| Crystal | System | Method | Remark | Result |
|---|---|---|---|---|
| wurtzite-type AlN with lutetium substituted on 50% of the cation sites | zero external stress, single Al24Lu24N48 SQS cell, lowest-lying free (unconstrained) switching path found, 48-f.u. cell | r2SCAN+rVV10 | not checked against measurements | switching barrier 43.7 meV per formula unit |
| polar orthorhombic (Pca21) Hf0.5Zr0.5O2 with Al on 3.12% of the cation sites and Ta on 3.12% of the cation sites | stress-free, one quasi-random Hf15Zr15AlTaO64 cell, uniform polarization reversal with the polar and spacer layers swapping roles | HSE06 on r2SCAN+rVV10 geometries | not checked against measurements; may be too low, as this method's own top may lie elsewhere; another path to the same state is lower | switching barrier 27.1 meV per formula unit |
| Ce-doped polar orthorhombic Hf0.5Zr0.5O2 (Pca2₁) with Ce on 6.25% of cation sites | (111) layer, -1% biaxial strain, one quasi-random Hf15Zr15Ce2O64 structure, lowest polarization-inversion path found with no constraint on the path, 32 formula units | HSE06 on r2SCAN+rVV10 geometries | not checked against measurements | switching barrier 39.8 meV per formula unit |
| Pca2₁ Hf0.5Zr0.5O2 with 3.12% Mg on cation sites, compensated by vacancies on 1.56% of O sites | zero pressure, single Zr16Hf15MgO63 SQS realization, uniform (no nucleation or domain walls) switching via Pbcm with through-plane O displacement past the cations | r2SCAN | not checked against measurements | switching barrier 154.7 meV per formula unit; energy of the reversed state relative to the start, with the dopants left in place 0.7 meV per formula unit; spontaneous polarization (half the charge switched along c) 67.5 μC/cm² |
| Pca2₁ ZrO2 with 3.12% Sr on cation sites, compensated by vacancies on 1.56% of O sites | -1% biaxially strained (001) film, disorder represented by a single Zr31SrO63 SQS, concerted polarization flip, polar and spacer layers exchanging roles | r2SCAN+rVV10 | not checked against measurements | switching barrier 49.6 meV per formula unit; energy of the reversed state relative to the start, with the dopants left in place 24.9 meV per formula unit; spontaneous polarization (half the charge switched along c) 52.1 μC/cm² |
| Pca2₁ ZrO2 with 6.25% Al on cation sites, compensated by vacancies on 1.56% of O sites | biaxially strained (+2%) (001) film, single Zr30Al2O63 SQS, coherent polarization reversal, O-crossing path through Pbcm (cation planes traversed) | LDA | not checked against measurements; the polar phase is strongly distorted | switching barrier 143.5 meV per formula unit; energy of the reversed state relative to the start, with the dopants left in place 14.8 meV per formula unit; spontaneous polarization (half the charge switched along c) 77.8 μC/cm² |
| polar orthorhombic HfO2 (space group Pca2_1) with 6.25% of the cations replaced by Sc and 6.25% by Nb | zero external stress, single Hf28Sc2Nb2O64 SQS cell, lowest-lying free (unconstrained) switching path found, 32-f.u. cell | LDA | not checked against measurements | switching barrier 53.4 meV per formula unit |
| polar orthorhombic (Pca21) Hf0.5Zr0.5O2 with Y on 3.12% of the cation sites, Gd on 3.12% of the cation sites and compensating vacancies on 1.56% of the O sites | stress-free, one quasi-random Hf15Zr15YGdO63 cell, uniform polarization reversal through the tetragonal structure | HSE06 on r2SCAN+rVV10 geometries | not checked against measurements | switching barrier 47.5 meV per formula unit |
| wurtzite-type AlN with gadolinium substituted on 8.33% of the cation sites | biaxially strained (+3%) (0001) film, single Al44Gd4N48 SQS, coherent polarization reversal through the layered hexagonal phase | r2SCAN | not checked against measurements | switching barrier 233.6 meV per formula unit; energy of the reversed state relative to the start, with the dopants left in place 0.7 meV per formula unit |
| Pca2₁ Hf0.5Zr0.5O2 with 6.25% Y on cation sites, compensated by vacancies on 1.56% of O sites | biaxially strained (-1%) (001) film, single Hf15Zr15Y2O63 SQS, coherent polarization reversal through the tetragonal structure | PBEsol | not checked against measurements | switching barrier 42.3 meV per formula unit; energy of the reversed state relative to the start, with the dopants left in place 15.8 meV per formula unit; spontaneous polarization (half the charge switched along c) 51.9 μC/cm² |
| Hf0.5Zr0.5O2 in the polar orthorhombic Pca2_1 structure with Y replacing 3.12% and Ga replacing 3.12% of the cations, charge-balanced by vacancies on 1.56% of the O sites | zero pressure, single Hf15Zr15YGaO63 SQS realization, uniform (no nucleation or domain walls) switching via Pbcm with through-plane O displacement past the cations | HSE06 on r2SCAN+rVV10 geometries | not checked against measurements | switching barrier 165.7 meV per formula unit |
| polar orthorhombic (Pca21) HfO2 with Sr on 3.12% of the cation sites and compensating vacancies on 1.56% of the O sites | (111) film at 0% biaxial strain, one quasi-random Hf31SrO63 cell, lowest unconstrained path found for polarization reversal in 32 formula units | HSE06 on r2SCAN+rVV10 geometries | not checked against measurements | switching barrier 48.0 meV per formula unit |
| wurtzite AlN with B on 8.33% of the cation sites | (0001) film at -2% biaxial strain, one quasi-random Al44B4N48 cell, lowest unconstrained path found for polarization reversal in 48 formula units | HSE06 on r2SCAN+rVV10 geometries | not checked against measurements | switching barrier 88.7 meV per formula unit |
| ZnO in the B4 (wurtzite) structure | (0001) thin film, in-plane biaxial strain +2%, homogeneous ferroelectric switching along the path through the planar h-BN-like configuration | LDA | not checked against measurements | switching barrier 166.5 meV per formula unit |
| wurtzite AlN with Ca on 8.33% of the cation sites and Si on 8.33% of the cation sites | stress-free, one quasi-random Al40Ca4Si4N48 cell, lowest unconstrained path found for polarization reversal in 48 formula units | r2SCAN | not checked against measurements | switching barrier 76.9 meV per formula unit |
| Pca2₁ ZrO2 with 6.25% Sc on cation sites, compensated by vacancies on 1.56% of O sites | 0% biaxially strained (111) film, disorder represented by a single Zr30Sc2O63 SQS, concerted polarization flip, polar and spacer layers exchanging roles | HSE06 on r2SCAN+rVV10 geometries | not checked against measurements | switching barrier 34.5 meV per formula unit |
| wurtzite-type ZnO with strontium substituted on 8.33% of the cation sites | zero external stress, single Zn44Sr4O48 SQS cell, lowest-lying free (unconstrained) switching path found, 48-f.u. cell | LDA | not checked against measurements | switching barrier 54.2 meV per formula unit |
| polar orthorhombic (Pca21) ZrO2 with Sb on 12.5% of the cation sites and compensating vacancies on 3.12% of the O sites | stress-free, one quasi-random Zr28Sb4O62 cell, uniform polarization reversal with oxygen crossing the cation planes, through Pbcm | HSE06 on r2SCAN+rVV10 geometries | not checked against measurements | switching barrier 192.6 meV per formula unit |
| Ti-doped polar orthorhombic ZrO2 (Pca2₁) with Ti on 6.25% of cation sites | -2% biaxially strained (111) film, disorder represented by a single Zr30Ti2O64 SQS, concerted polarization flip, polar and spacer layers exchanging roles | r2SCAN | not checked against measurements | switching barrier 28.2 meV per formula unit; energy of the reversed state relative to the start, with the dopants left in place 0.0 meV per formula unit; spontaneous polarization (half the charge switched along c) 56.6 μC/cm² |
| La-doped ferroelectric HfO2 (Pca21, 6.25% cation substitution, 1.56% of O sites vacant for charge compensation) with dopants filling adjacent (001) cation planes one after another | stress-free Hf30La2O63 supercell, lowest-barrier unconstrained polarization reversal pathway found in 32 f.u. | HSE06 on r2SCAN+rVV10 geometries | not checked against measurements | switching barrier 39.7 meV per formula unit |
| orthorhombic Pca2_1 Hf0.5Zr0.5O2:Al (6.25% of cation sites) with compensating vacancies on 1.56% and additional uncompensated vacancies on 3.12% of the O sites | zero external stress, single Hf15Zr15Al2O61 SQS cell, lowest-lying free (unconstrained) switching path found, 32-f.u. cell | LDA | not checked against measurements; the saddle is unconfirmed; a path that begins at a vacancy wasn't tried | switching barrier 64.4 meV per formula unit |
| ZrO2 in the polar orthorhombic Pca2_1 structure with Al replacing 3.12% and Y replacing 3.12% of the cations, charge-balanced by vacancies on 1.56% of the O sites | fully relaxed at zero stress, one Zr30AlYO63 special quasirandom structure, uniform switching path that exchanges the polar and spacer layers | PBEsol | not checked against measurements | switching barrier 27.6 meV per formula unit; energy of the reversed state relative to the start, with the dopants left in place 21.6 meV per formula unit; spontaneous polarization (half the charge switched along c) 45.5 μC/cm² |
| wurtzite-type Ga0.75Sc0.25N with yttrium substituted on 12.5% of the cation sites | zero external stress, single Ga30Sc12Y6N48 SQS cell, lowest-lying free (unconstrained) switching path found, 48-f.u. cell | r2SCAN | not checked against measurements | switching barrier 65.7 meV per formula unit |
| ZrO2 in the polar orthorhombic Pca2_1 structure with La replacing 6.25% and Si replacing 3.12% of the cations, charge-balanced by vacancies on 1.56% of the O sites | zero external stress, single Zr29La2SiO63 SQS cell, lowest-lying free (unconstrained) switching path found, 32-f.u. cell | LDA | not checked against measurements; its saddle is one of uniform reversal | switching barrier 23.8 meV per formula unit |
| Zn-Si co-doped wurtzite AlN with 12.5% Zn and 12.5% Si on the cation sites | no applied stress, one quasirandom Al36Zn6Si6N48 supercell, single-domain homogeneous reversal by way of the h-BN-type structure | LDA | not checked against measurements | switching barrier 250.6 meV per formula unit; energy of the reversed state relative to the start, with the dopants left in place -1.3 meV per formula unit; spontaneous polarization (half the charge switched along c) 138.8 μC/cm² |
| Pca2₁ HfO2 with 3.12% Mg on cation sites, compensated by vacancies on 1.56% of O sites | (111) layer, -3% biaxial strain, one quasi-random Hf31MgO63 structure, lowest polarization-inversion path found with no constraint on the path, 32 formula units | LDA | not checked against measurements; the path passes a structure below both polar states | switching barrier 24.0 meV per formula unit |
| Pca2₁ ZrO2 with 6.25% Sb on cation sites, compensated by vacancies on 1.56% of O sites | fully relaxed at zero stress, one Zr30Sb2O63 special quasirandom structure, uniform switching path that exchanges the polar and spacer layers | LDA | not checked against measurements | switching barrier 43.1 meV per formula unit; energy of the reversed state relative to the start, with the dopants left in place 24.8 meV per formula unit; spontaneous polarization (half the charge switched along c) 48.8 μC/cm² |
| wurtzite-type Al0.67Sc0.33N with yttrium substituted on 8.33% of the cation sites | zero external stress, single Al28Sc16Y4N48 SQS cell, lowest-lying free (unconstrained) switching path found, 48-f.u. cell | r2SCAN | not checked against measurements | switching barrier 62.3 meV per formula unit |
| polar orthorhombic HfO2 (space group Pca2₁) | +1% biaxially strained (011) film, homogeneous polarization reversal along the T-phase path | HSE06 on r2SCAN+rVV10 geometries | not checked against measurements; the tetragonal structure is no minimum here, so the path may pass by others | switching barrier 84.5 meV per formula unit |
| polar orthorhombic (Pca21) HfO2 with Sc on 6.25% of the cation sites and compensating vacancies on 1.56% of the O sites | (001) film at -3% biaxial strain, one quasi-random Hf30Sc2O63 cell, lowest unconstrained path found for polarization reversal in 32 formula units | HSE06 on r2SCAN+rVV10 geometries | not checked against measurements; the path passes a structure below both polar states | switching barrier 27.4 meV per formula unit |
| polar orthorhombic (Pca21) HfO2 with Er on 6.25% of the cation sites and compensating vacancies on 1.56% of the O sites | stress-free, one quasi-random Hf30Er2O63 cell, lowest unconstrained path found for polarization reversal in 32 formula units | r2SCAN+rVV10 | not checked against measurements | switching barrier 51.7 meV per formula unit |
| Pca2₁ Hf0.5Zr0.5O2 with 6.25% Ga on cation sites, compensated by vacancies on 1.56% of O sites | biaxially strained (0%) (001) film, single Hf15Zr15Ga2O63 SQS, coherent polarization reversal through the tetragonal structure | PBEsol | not checked against measurements | switching barrier 42.9 meV per formula unit; energy of the reversed state relative to the start, with the dopants left in place 32.8 meV per formula unit; spontaneous polarization (half the charge switched along c) 46.0 μC/cm² |